DFT results

Crystal	Space group	Theory	Mean electron effective mass [m_e]
Al2AsSb	P-4m2	GGA-PBEsol	0.13